DFT results

Task: estimate the r2SCAN+rVV10 result for monoclinic ZnSnSbP in Cc.
Answer: average phonon frequency of the Zn atoms 145 1/cm, average phonon frequency of the Sn atoms 132 1/cm, average phonon frequency of the Sb atoms 126 1/cm and average phonon frequency of the P atoms 286 1/cm

Task: estimate the r²SCAN result for tetragonal Ta2Co2AlSb in I-42d.
Answer: rms vibrational amplitude of antimony in the c direction at 298 K 0.058 angstrom and rms displacement of Sb perpendicular to c at 298 K 0.055 angstrom